First-principles data

crystal & space group & method & remark & highest phonon wavenumber at q = 0 (without LO–TO splitting) [cm-1] \\
\hline
AlB₃N₂P₂ & Amm2, no. 38 & PET-MAD-S 1.6 (machine-learned potential) & without LO-TO splitting & 897 \\